{"formula": "gaseous Si(OH)(OtBu)3", "case": "name: tris(tert-butoxy)(hydroxy)silane", "xc": "ωB97M-V without VV10//ωB97X-D3(BJ)", "dipole moment [D]": 0.44}
{"formula": "neutral B atom interacting with a neutral Ar atom in vacuum", "case": "sign convention: + for a positive Ar end, state: lowest found", "xc": "scalar-relativistic r²SCAN", "electric dipole moment at an internuclear distance of 0.07 Å [D]": 2.77, "electric dipole moment at an internuclear distance of 0.1 Å [D]": 2.78, "electric dipole moment at an internuclear distance of 0.125 Å [D]": 2.76, "electric dipole moment at an internuclear distance of 0.15 Å [D]": 2.69, "electric dipole moment at an internuclear distance of 0.2 Å [D]": 2.55, "electric dipole moment at an internuclear distance of 0.25 Å [D]": 2.40}
{"formula": "gaseous thiophene", "xc": "ωB97M-V without VV10//ωB97X-D3(BJ)", "dipole moment [D]": 0.45}
{"formula": "gaseous Hf(cyclo[NSiH2NHSiH2])(CH3)Cp2", "xc": "ωB97X-D3(BJ)", "dipole moment [D]": 1.57}